Computed values

Compound	Symmetry	Method	Result
C7H7NO2S	P2_1/c	r2SCAN+rVV10	Vzz(N) -2.41 ×10²¹ V/m²; EFG asymmetry parameter η at the N site 0.43; N quadrupolar coupling magnitude 1.19 MHz; highest zero-field quadrupole resonance frequency of the N nuclei 1.02 MHz; Vzz(S) 16.1 ×10²¹ V/m²; EFG asymmetry parameter η at the S site 0.46
V2Pd9Zn	P4/mmm	r²SCAN	Vzz(V) -1.45 ×10²¹ V/m²; EFG asymmetry parameter η at the V site 0.00; V quadrupolar coupling magnitude 1.83 MHz; highest zero-field quadrupole resonance frequency of the V nuclei 0.392 MHz; Vzz(Zn) 0.87 ×10²¹ V/m²; EFG asymmetry parameter η at the Zn site 0.00
Ca6Cu2Si7	C2/m	r²SCAN	Vzz(Cu) -2.96 ×10²¹ V/m²; EFG asymmetry parameter η at the Cu site 0.24; Cu quadrupolar coupling magnitude 15.8 MHz; highest zero-field quadrupole resonance frequency of the Cu nuclei 7.96 MHz
NiPtZn2	P4/mmm	r²SCAN	Vzz(Ni) 3.04 ×10²¹ V/m²; EFG asymmetry parameter η at the Ni site 0.00; Ni quadrupolar coupling magnitude 11.9 MHz; highest zero-field quadrupole resonance frequency of the Ni nuclei 5.96 MHz; Vzz(Zn) 3.01 ×10²¹ V/m²; EFG asymmetry parameter η at the Zn site 0.63